Computed values

At the PBE level, a (100) slab of Nb2S5 (niobium sulfide) (space group C2, monoclinic) (d_slab = 7.8 Å) shows an E_vac − E_CBM of 5.32 eV. According to PBEsol, ordered Hf0.4Zr0.4Ti0.2N (space group R-3m, rhombohedral) has an average DOS within approximately ±0.4 eV of the Fermi level of 0.341 states/eV per atom. According to PET-OMat-S (machine-learned potential), a (010) slab of ordered Sc0.5Al0.5N (space group Pmmn, orthorhombic) (d_slab = 4.4 Å) has a surface energy per unit area of 0.96 J/m². According to rSCAN, a (010) slab of SnGeSb2Se2Te3 (space group Cm, monoclinic) (d_slab = 5.9 Å) has an E_vac − E_CBM of 3.71 eV. At the TASK level, Fe substituting for Al in AlGaP2 (space group P-4m2) (25% Fe) (remark: doubtful: the moment doesn't fit the electron count, so bands are partly filled on this k-mesh) shows a calculated energy separation between the highest filled and lowest empty states of 0.000 eV. At the HSE06 level, Li2TaNbO6 (space group R3) shows a calculated band gap Eg of 4.92 eV. At the optB86b-vdW level, IrPtSi2 (iridium platinum silicide) (space group P21/m, monoclinic) shows an average DOS within approximately ±0.2 eV of the Fermi level of 0.138 states/eV per atom. According to PBE, TiSi3O8 (space group C2/m, monoclinic) has a lattice parameter along the a axis of 8.640 Å, a unit-cell parameter b of 5.555 Å and a cell parameter along the c axis of 4.343 Å. At the PBEsol+D3 level, an Al dopant on a Ge site (Al_Ge) (site 3 of 4) in Ge2SiN4 (space group Pm, monoclinic) (substituted fraction x = 1/12) (remark: doubtful: the moment doesn't fit the electron count, so bands are partly filled on this k-mesh) shows a calculated largest Eg near the Fermi energy of 2.677 eV and a calculated energy separation between the highest filled and lowest empty states of 0.000 eV. At the PBE level, ordered Al0.75Ga0.25N (space group P-43m, cubic) shows an energy of mixing ΔE_mix (reference states: GaN and AlN, both in space group F-43m) of 1.281 meV per atom. At the PBE level, In2AlN3 (space group Cmc21) shows a G_Hill of 67.80 GPa and a modulus of elasticity (Hill average) of 175.4 GPa. According to LDA, a 2D sheet of tantalum disulfide (TaS2) (space group R-3m, rhombohedral) (2L) has an average DOS within approximately ±0.2 eV of the Fermi level of 0.498 states/eV per atom. At the PBEsol level, the (11-20) surface of ScAlO3 (space group R3c) (5.1 Å film) shows a mean NN distance of 1.883 Å, a film thickness measured between the outermost atomic centers of 4.179 Å and a closest atom–atom distance of 1.796 Å. At the LDA level, YAl4N5 (yttrium aluminum nitride) (space group I4/m, tetragonal) (remark: doubtful: it includes the strain energy of another functional's geometry) shows a formation energy from the elements of -1.54 eV atom⁻¹. At the LDA level, ordered Sn0.75Ge0.25 (space group P-4m2, tetragonal) shows an average DOS within approximately ±0.4 eV of the Fermi level of 0.070 states/eV per atom and an enthalpy of mixing ΔH_mix with respect to pure Fd-3m germanium and Fd-3m tin of 42.33 meV per atom. At the r2SCAN+rVV10 level, a (11-20) slab of Cs2TiCl3Br3 (space group R3m, rhombohedral) (d_slab = 14.8 Å) shows an E_vac − E_CBM of 4.84 eV.